Computed values

1. gas-phase dissociative electron attachment e⁻ + GaMe2(OAc) → GaMe(OAc)⁻ + CH3: ωB97M-V//ωB97X-D3(BJ) (remark: not checked against measurements) thermodynamic threshold (T = 0 K) 1.82 eV
2. the gas-phase dissociative ionization e⁻ + SbCl3(OH2) → SbCl2(OH2)⁺ + Cl + 2 e⁻: PBE0-D3(BJ)//ωB97X-D3(BJ) (remark: not checked against measurements) thermodynamic threshold (T = 0 K) 10.58 eV